formula & space group & system & functional & remark & E$_{vac}$ − E$_F$ [eV] \\
\hline
tetragonal FeNi$_5$Ga$_2$ & I4/mmm, no. 139 & (1 0 0) facet, film 7.3 angstroms in thickness & HSE06 & doubtful & 4.40 \\
tetragonal Rh$_4$Zn$_3$Sb & I4/mmm, no. 139 & (1 0 0) facet, film 4.3 angstroms in thickness & r2SCAN & - & 4.70 \\
PdSn & Pnma & (110) surface, 5.0 Å film & r²SCAN+SOC & - & 4.65 \\
tetragonal Nb$_8$Ni & I4/mmm, no. 139 & (1 1 0) facet, film 6.8 angstroms in thickness & HSE06 & - & 4.62 \\
tetragonal Ca$_4$La$_2$As$_3$O$_2$ & I4/mmm, no. 139 & (1 0 1) facet, film 4.4 angstroms in thickness & PBEsol & - & 2.28 \\
orthorhombic Nb$_2$CN & Imm2, no. 44 & (1 0 0) facet, film 7.4 angstroms in thickness & PBEsol & - & 4.04 \\
tetragonal RbKSc$_2$As$_2$O & I4mm, no. 107 & (1 0 0) facet, film 10.8 angstroms in thickness & PBEsol & - & 2.80 \\
Au4Ag4Sn & I4/mmm & (110) surface, 12.6 Å film & HSE12s & - & 4.47 \\
cubic YbGa & Pm-3m, no. 221 & (1 1 0) facet, film 12.4 angstroms in thickness & MS-PBEl & - & 3.24 \\
rhombohedral Mg$_4$RhPd$_2$Au & R-3m, no. 166 & (11-20) facet, film 8.9 angstroms in thickness & PBEsol & - & 4.20 \\
hexagonal MnMoP$_2$ & P6$_3$/mmc, no. 194 & (11-20) facet, film 6.4 angstroms in thickness & r2SCAN & doubtful: the cell isn't fully relaxed & 4.67 \\
Mg$_2$LaSnGe & - & (100)-cut slab, about 9 Å thick, with cadmium in place of the outermost magnesium & HISS & - & 3.29 \\